First-principles data

Crystal; System; Functional; Remark; Result
2H-Se2W; Cl_Se-O_Se associate, 2H polytype, at the measured lattice, charge +1, C3v symmetry, local vibrational mode: the 2nd highest of 4, 2-fold degenerate; GGA-PBEsol; -; harmonic frequency 499 cm^-1
non-crystalline In-Zn oxide of metal composition In:Zn = 1:2; "In atom (bonded to 6 O; 2.74 Å from the defect) at interstitial H (charge +1; as a hydroxyl; nearest metals Zn at 2.2 Å, In at 2.5 Å, In at 2.7 Å, Zn at 2.8 Å and Zn at 2.9 Å)"; r²SCAN; "not checked against measurements; a learned potential made the glass; without the cell's charged background, about 0.2 eV higher per unit of positive charge; with the core hole its sign may differ"; "initial-state contribution to the In 1s binding energy shift from the average over In atoms in the defect-free film -0.18 eV; In 1s binding energy shift in the initial-state approximation, relative to the same atom without the defect 0.16 eV"